First-principles data

GeSb4S7 [#164] by HSE06+D3 → formation enthalpy -0.22 eV per atom
Na2PdH4 [#136] by DFT (r2SCAN) → bulk modulus B0 24 GPa
Au2Be [I4/mmm], (107) surface by DFT-LDA → vacuum work function 5.38 eV
Rb7BaHfNb7O24 [#160] by r2SCAN, for one domain at 0 K → abs(d33) 9.2 pC/N
KOCN (potassium isocyanate) [#160] by DFT (r2SCAN) → formation enthalpy -1.07 eV per atom
Mo3Al2Si4 [#21] by DFT (r2SCAN) → shear elastic modulus 146 GPa, modulus of elasticity in tension 352 GPa
Li2Ru15Cu3 [#187] by a learned potential, on a structure that the potential relaxed and DFT didn't → volume of the MLFF-optimized structure without DFT optimization 13.33 A^3/atom, formation energy from a machine-learning potential on its own relaxed structure without DFT relaxation 0.049 eV per atom, MLIP energy above competing phases (MLIP-relaxed structure, no DFT relaxation) 51 meV atom⁻¹
Au3InO6 [#12], temperature: 900, bands: hse06, carriers: electrons, doping: 19 by phonons at Γ and the response to a field (r2SCAN) → DC dielectric constant specified in the AMSET settings 10.8, effective polar-optical-phonon (POP) energy 31 meV
(101)-oriented TaWSi4 surface [#123] by r2SCAN+rVV10 → specific surface energy 2.53 J m-2
SrZnTe2 [#122] by HSE06+D3 → formation enthalpy -1.11 eV per atom
Sr4Cu2O7 [#14] by r2SCAN+U → atomic volume 13.9 A^3/atom
ZrCu [P4/nmm], (101) surface by DFT (r2SCAN) → specific surface energy 1.98 J m-2